Computed values

CsSrH2F (space group P4/mmm, #123) (under biaxial strain of +1% in the (001) plane) was studied in r2SCAN meta-GGA, where its computed Eg^dir equals 3.209 eV.